Task: estimate the HSE06 hybrid DFT result for Sr2Pd3CuBi4 (P-4m2, no. 115).
Answer: theoretical band-gap energy 0.00 eV

Q: What does HSE03 give for HfSn3S6Se2 (P3m1) (+3% biaxial strain in the (10-10) plane, other dimensions held)?
A: The theoretical band-gap energy is 0.95 eV.